TASK on r2SCAN+rVV10 geometries predicts that 2H-phase MoS2 (P63/mmc) with 6.25% substitution of Te for S (dopant density 2.3×10²¹ cm⁻³) (bulk layered crystal, periodic array of neutral dopants, at the undoped r2SCAN+rVV10 lattice, no spin-orbit coupling) (remark: not checked against measurements) has a shift on doping of the lowest level into which the conduction band edge splits of -0.103 eV, a spectral weight of the lowest level into which the conduction band edge splits of 51 %, a shift on doping of the second-lowest level into which the conduction band edge splits of -0.013 eV and a spectral weight of the second-lowest level into which the conduction band edge splits of 42 %.

TASK on r2SCAN geometries predicts that F-43m GaSb containing 2.7×10²⁰ cm⁻³ of Si_Ga defects (1.56% of Ga sites) (periodic array of neutral dopants, at the undoped r2SCAN+rVV10 lattice, no spin-orbit coupling) (remark: not checked against measurements) has a shift on doping of the lowest level into which the conduction band edge splits of -0.100 eV, a spectral weight of the lowest level into which the conduction band edge splits of 81 %, a shift on doping of the second-lowest level into which the conduction band edge splits of 0.110 eV and a spectral weight of the second-lowest level into which the conduction band edge splits of 16 %.